Computed values

gaseous SbCl3(SMe2)⁻, doublet, anion of: trichloro(dimethyl sulfide)antimony / ωB97X-D3(BJ) / shortest central atom–ligand distance d(Sb–Cl): 2.401 Å / longest center-to-ligand Sb–Cl distance: 2.610 Å / d(Sb–S): 3.282 Å / smallest angle subtended at antimony by two bonded chlorine atoms: 93 deg / maximum Cl-Sb-Cl angle: 168 deg / minimum Cl-Sb-S angle: 82 deg